Relaxed structures from a DFT study of a regular Hf-O bond near the interface of HfO2 on Ge(001)

They can include metastable forms and reference structures, such as a clean host or a free molecule. Learned potentials proposed many of the starting structures, and made any amorphous part.

A reaction's end (FGe88H5Hf37O86), relaxed in HSE06:
217
Lattice="11.3521 0 0 0 11.3521 0 -0.0988 -0.4446 27.7928" pbc="T T T"
Ge 0.422 2.439 0.477
Ge 8.2 5.522 0.534
Ge 5.897 7.949 0.494
Ge 11.085 8.811 0.452
Ge 2.71 0.028 0.615
Ge 8.766 -0.004 0.667
Ge 5.145 3.233 0.687
Ge 3.348 5.006 0.662
Ge 9.841 7.038 1.685
Ge 7.099 9.802 1.718
Ge 1.491 4.098 1.942
Ge 4.228 1.371 1.955
Ge 4.238 6.9 1.952
Ge 1.324 9.901 1.974
Ge 10.114 1.414 2.053
Ge 6.966 4.111 2.053
Ge 11.308 5.612 3.155
Ge 5.687 11.222 3.215
Ge 2.791 8.409 3.267
Ge 8.497 8.424 3.251
Ge 8.522 2.754 3.356
Ge 2.8 2.684 3.455
Ge 5.661 5.605 3.474
Ge 0.022 11.271 3.505
Ge 7.094 1.27 4.697
Ge 9.924 4.239 4.715
Ge 1.368 6.976 4.667
Ge 4.24 9.846 4.686
Ge 4.225 4.145 4.812
Ge 7.097 7.065 4.779
Ge 9.88 9.812 4.762
Ge 1.419 1.327 4.908
Ge 5.682 2.704 6.143
Ge 2.778 5.591 6.14
Ge 11.326 8.384 6.129
Ge 8.479 -0.099 6.16
Ge 11.308 2.8 6.19
Ge 8.509 5.632 6.173
Ge 5.642 8.46 6.164
Ge 2.865 11.23 6.215
Ge 4.278 1.327 7.614
Ge 9.882 1.343 7.579
Ge 1.389 4.207 7.6
Ge 7.076 4.164 7.551
Ge 4.189 7.023 7.553
Ge 9.924 7.021 7.615
Ge 1.388 9.797 7.565
Ge 7.065 9.874 7.59
Ge 5.607 5.58 8.939
Ge 5.675 -0.088 9.038
Ge 11.317 -0.112 8.956
Ge 2.82 2.77 8.98
Ge 8.493 2.785 9.003
Ge -0.019 5.604 9.031
Ge 2.776 8.402 9.021
Ge 8.507 8.484 8.995
Ge 1.381 1.321 10.338
Ge 7.03 7.042 10.294
Ge 7.095 1.358 10.424
Ge 4.189 4.213 10.434
Ge 9.939 4.174 10.44
Ge 4.201 9.846 10.398
Ge 1.346 7.023 10.493
Ge 9.931 9.871 10.479
Ge 8.492 5.716 11.696
Ge 2.778 -0.062 11.775
Ge -0.003 2.667 11.825
Ge 5.641 2.777 11.788
Ge 5.596 8.376 11.76
Ge 8.561 0.014 11.876
Ge 2.707 5.56 11.909
Ge -0.017 8.464 11.972
Ge 7.215 4.152 13.037
Ge 7.03 9.897 13.062
Ge 4.168 1.39 13.184
Ge 1.284 4.109 13.337
Ge 4.155 6.993 13.256
Ge 9.868 6.987 13.33
Ge 1.427 9.958 13.341
Ge 9.991 1.344 13.426
Ge 5.862 5.661 14.326
Ge 5.496 -0.183 14.432
Ge 8.966 3.287 14.499
Ge 10.716 5.04 14.521
Ge 8.176 8.354 14.534
Ge 3.136 8.77 14.633
Ge 2.617 2.523 14.727
O 6.752 7.224 14.723
Ge 0.227 0.116 14.919
O 4.35 10.019 15.229
O 1.559 1.241 15.499
H 6.315 0.461 15.56
O 8.125 3.115 16.014
H 11.144 5.313 15.953
O 5.767 5.254 16.053
O 2.559 8.466 16.236
O 3.356 2.874 16.275
O 8.013 8.796 16.255
O 10.933 10.679 16.308
O 2.957 5.634 16.388
F 10.509 2.106 16.494
O 8.41 5.949 16.701
Hf 6.577 7.15 16.873
O -0.049 7.938 17.074
O 4.959 8.107 17.216
H 1.473 3.77 17.273
O 8.049 0.478 17.374
O 4.323 0.577 17.368
Hf 1.799 6.924 17.435
Hf 7.397 4.223 17.473
O 5.67 3.075 17.562
Hf 3.994 4.478 17.602
Hf 4.031 9.849 17.573
O 2.094 10.68 17.564
Hf 2.392 1.303 17.757
O 0.241 5.608 17.766
Hf 6.231 1.163 17.963
O 1.862 3.458 18.099
Hf 9.812 6.818 18.119
Hf 0.242 9.76 18.07
Hf 8.152 9.881 18.128
O 6.099 10.319 18.227
Hf 9.791 1.584 18.257
O 5.835 5.653 18.397
O 7.641 7.7 18.537
O 0.509 1.142 18.667
O 7.97 2.626 18.836
O 9.833 10.981 18.806
O 2.762 5.739 18.913
O 1.827 8.374 18.9
O 9.83 8.719 18.9
O 10.365 3.474 18.968
O 8.348 5.206 19.028
Hf 0.563 4.574 19.509
O 3.946 9.902 19.587
O 2.851 1.196 19.755
O 4.162 3.773 19.784
O 5.747 0.995 19.866
O 10.527 6.304 19.956
Hf 6.826 6.423 19.97
O 0.51 10.236 20.106
O 7.769 10.217 20.119
Hf 8.954 3.801 20.459
O 6.018 8.165 20.542
Hf 5.755 10.247 20.566
Hf 0.924 0.966 20.705
O 10.093 1.538 20.694
O 1.244 3.011 20.779
Hf 3.393 5.451 20.842
Hf 2.398 9.107 20.756
Hf 4.405 2.108 20.853
Hf 9.654 10.234 20.859
O 1.322 5.6 21.145
O 7.838 5.313 21.348
O 3.374 7.382 21.306
O 5.364 5.778 21.459
O 10.53 4.372 21.622
O 9.505 8.462 21.841
Hf 10.931 6.711 21.917
O 4.182 9.551 22.031
O 1.991 10.852 21.992
O 8.11 2.946 22.148
O 0.884 8.296 22.129
O 5.445 0.298 22.234
O 10.855 -0.226 22.326
O 8.365 0.021 22.415
O 3.23 1.737 22.444
O 5.338 3.133 22.442
Hf 5.166 7.756 22.404
O 3.012 4.374 22.522
Hf 0.976 3.957 22.616
Hf 9.591 1.605 22.724
Hf 6.753 4.477 22.83
O 6.745 9.179 22.786
O 0.33 2.042 23.222
Hf 3.644 -0.144 23.273
O 9.511 6.434 23.37
O 6.773 6.661 23.368
Hf 0.619 9.84 23.436
O 0.581 5.73 23.6
Hf 8.39 8.19 23.663
Hf 6.775 -0.241 23.778
Hf 3.83 3.189 23.922
O 4.622 7.48 24.339
O 2.467 9.806 24.267
O 9.657 3.428 24.438
O 10.331 9.034 24.407
O 1.829 3.677 24.628
O 4.98 4.694 24.63
O 4.987 10.442 24.643
O 9.437 0.963 24.69
O 6.864 1.596 24.736
O 7.453 4.532 24.764
O 3.036 1.39 24.866
O 7.999 9.882 24.928
O 0.339 -0.193 25.104
Hf 1.059 1.717 25.129
Hf 9.419 5.38 25.071
Hf 6.114 6.296 25.289
Hf 1.444 5.717 25.478
O 8.124 7.008 25.461
Hf 8.377 2.44 25.644
Hf 3.68 8.85 25.572
Hf 9.751 10.579 25.615
O 2.195 7.501 25.726
O 11.015 5.736 26.234
O 11.197 2.405 26.64
O 5.253 7.791 26.654
O 2.678 4.892 26.866
H 0.318 8.014 26.934
O 8.541 0.552 27.002
O 8.675 4.101 26.985
H 5.51 2.401 27.062
O 3.387 9.925 27.249
O 1.558 0.826 27.626
O 6.723 6.049 27.617
O 9.877 9.741 27.612

A reaction's end (FGe88H5Hf37O86), relaxed in HSE06:
217
Lattice="11.3521 0 0 0 11.3521 0 -0.0988 -0.4446 27.7928" pbc="T T T"
Ge 0.384 2.417 0.477
Ge 8.181 5.501 0.534
Ge 5.893 7.933 0.5
Ge 11.112 8.749 0.475
Ge 2.69 0.025 0.628
Ge 3.313 4.983 0.635
Ge 5.123 3.214 0.662
Ge 8.809 11.27 0.688
Ge 9.836 7.001 1.695
Ge 7.098 9.773 1.722
Ge 1.473 4.074 1.936
Ge 4.22 6.875 1.932
Ge 4.221 1.36 1.951
Ge 6.949 4.078 2.039
Ge 1.327 9.878 1.986
Ge 10.11 1.384 2.071
Ge 11.304 5.586 3.16
Ge 5.686 11.209 3.206
Ge 2.796 8.388 3.268
Ge 8.495 8.399 3.253
Ge 2.789 2.666 3.447
Ge 8.509 2.732 3.353
Ge 5.651 5.583 3.456
Ge 0.029 11.248 3.517
Ge 7.088 1.251 4.694
Ge 9.92 4.215 4.711
Ge 1.368 6.958 4.662
Ge 4.248 9.827 4.68
Ge 4.218 4.126 4.797
Ge 7.091 7.039 4.77
Ge 9.879 9.79 4.759
Ge 1.426 1.31 4.913
Ge 5.678 2.691 6.131
Ge 2.782 5.574 6.129
Ge -0.023 8.369 6.122
Ge 11.312 2.785 6.187
Ge 8.509 5.616 6.166
Ge 5.65 8.444 6.158
Ge 2.877 11.214 6.212
Ge 8.481 11.237 6.151
Ge 7.073 4.15 7.537
Ge 4.195 7.003 7.537
Ge 4.289 1.314 7.611
Ge 9.885 1.327 7.566
Ge 1.394 4.199 7.594
Ge 9.929 7.009 7.607
Ge 1.393 9.784 7.553
Ge 7.075 9.859 7.583
Ge -0.031 -0.124 8.942
Ge 5.617 5.571 8.93
Ge 5.697 -0.097 9.033
Ge 2.83 2.762 8.97
Ge 8.495 2.774 8.981
Ge -0.008 5.603 9.026
Ge 2.783 8.383 8.997
Ge 8.523 8.479 8.992
Ge 1.387 1.309 10.317
Ge 7.048 7.032 10.283
Ge 7.123 1.35 10.421
Ge 4.203 4.202 10.423
Ge 9.935 4.169 10.411
Ge 4.213 9.822 10.361
Ge 1.356 7.031 10.49
Ge 9.947 9.869 10.483
Ge 2.793 -0.092 11.725
Ge 8.512 5.714 11.689
Ge 5.626 8.386 11.738
Ge -0.016 2.66 11.783
Ge 5.657 2.76 11.772
Ge 8.597 0.02 11.892
Ge 2.717 5.557 11.889
Ge 0.003 8.479 11.986
Ge 7.238 4.137 13.013
Ge 4.16 1.357 13.12
Ge 7.046 9.906 13.06
Ge 4.188 6.997 13.22
Ge 1.271 4.086 13.281
Ge 9.887 6.99 13.331
Ge 1.458 9.994 13.349
Ge 10.048 1.356 13.452
Ge 5.889 5.643 14.305
Ge 5.494 -0.175 14.414
Ge 8.985 3.292 14.493
Ge 10.743 5.044 14.524
Ge 8.194 8.361 14.526
Ge 2.686 2.565 14.644
Ge 3.153 8.77 14.618
O 6.775 7.218 14.698
Ge 0.348 0.204 14.977
O 4.366 10.014 15.229
H 2.896 5.471 15.375
H 6.303 0.487 15.54
O 1.692 1.332 15.595
O 3.789 3.308 15.732
H 11.206 5.334 15.941
O 8.092 3.127 15.971
O 5.782 5.281 16.041
O 2.559 8.43 16.213
O 8.018 8.82 16.24
O 2.899 5.692 16.303
O 11.036 10.721 16.327
F 10.477 2.11 16.583
O 8.441 5.964 16.694
Hf 6.608 7.148 16.846
O -0.054 7.953 17.095
O 4.97 8.088 17.189
O 8.062 0.491 17.436
O 4.324 0.605 17.36
Hf 7.421 4.219 17.469
Hf 4.072 4.358 17.525
Hf 1.728 7.009 17.488
O 5.7 3.056 17.596
Hf 4.09 9.84 17.554
O 2.12 10.574 17.634
O 2.325 3.259 17.933
O 0.247 5.655 17.924
Hf 6.236 1.14 17.982
Hf 2.39 1.194 17.951
Hf 0.221 9.775 18.106
Hf 8.169 9.873 18.149
Hf 9.792 6.78 18.215
O 6.108 10.321 18.205
Hf 9.797 1.607 18.365
O 5.854 5.642 18.372
O 7.632 7.739 18.522
O 0.539 1.188 18.757
O 8.07 2.719 18.837
O 2.853 5.666 18.767
O 9.864 10.965 18.801
O 9.845 8.704 18.945
O 10.509 3.501 19.024
O 8.326 5.263 18.975
O 1.771 8.317 18.98
Hf 1.003 4.214 19.169
O 3.975 9.843 19.57
O 5.775 0.988 19.884
O 2.902 1.082 19.902
O 4.218 3.746 19.851
Hf 6.811 6.465 19.944
O 10.201 6.244 20.124
O 7.774 10.234 20.13
O 0.537 10.263 20.137
Hf 9.146 4.1 20.46
O 6.009 8.189 20.54
Hf 5.754 10.258 20.59
O 10.133 1.412 20.73
O 1.27 2.924 20.773
Hf 3.416 5.454 20.785
Hf 2.417 9.119 20.784
Hf 0.911 0.904 20.888
Hf 4.452 2.093 20.943
O 1.313 5.443 20.866
Hf 9.658 10.277 20.901
O 7.877 5.478 21.338
O 3.377 7.376 21.293
O 5.386 5.785 21.441
O 10.512 4.386 21.905
Hf 10.937 6.68 21.927
O 9.518 8.515 21.91
O 8.148 3.062 22.011
O 4.188 9.57 22.037
O 0.903 8.28 22.086
O 1.996 10.826 22.07
O 5.426 0.331 22.258
O 10.864 -0.285 22.401
O 8.348 0.104 22.426
Hf 5.163 7.767 22.402
O 3.221 1.755 22.497
Hf 1.018 3.967 22.535
O 3.064 4.422 22.494
O 5.359 3.147 22.555
Hf 9.549 1.693 22.726
Hf 6.804 4.514 22.745
O 6.743 9.213 22.776
O 0.342 2.011 23.126
Hf 3.641 -0.127 23.334
O 9.558 6.44 23.423
O 6.755 6.706 23.359
O 0.792 5.822 23.473
Hf 0.636 9.76 23.462
Hf 8.392 8.18 23.672
Hf 6.783 -0.246 23.787
Hf 3.791 3.242 23.972
O 4.602 7.494 24.33
O 2.499 9.756 24.27
O 9.578 3.386 24.44
O 10.377 8.961 24.47
O 1.76 3.671 24.575
O 9.611 0.934 24.69
O 7.354 4.617 24.677
O 5 10.478 24.677
O 7.024 1.546 24.787
O 4.816 4.724 24.835
O 2.963 1.396 24.895
O 8.053 9.893 24.899
O 0.414 -0.261 25.132
Hf 0.978 1.697 25.074
Hf 9.32 5.363 25.09
Hf 6.068 6.289 25.275
Hf 1.447 5.719 25.416
O 8.1 7.014 25.48
Hf 3.672 8.831 25.607
Hf 9.822 10.523 25.622
Hf 8.532 2.297 25.755
O 2.204 7.49 25.787
O 11 5.702 26.117
O 11.09 2.33 26.637
O 5.256 7.794 26.663
O 2.56 4.828 26.868
O 8.613 0.481 27.019
H 5.5 2.364 27.049
O 8.634 4.101 26.951
H 0.357 7.931 26.971
O 3.379 9.935 27.262
O 6.714 6.036 27.63
O 9.911 9.676 27.624
O 1.523 0.814 27.651
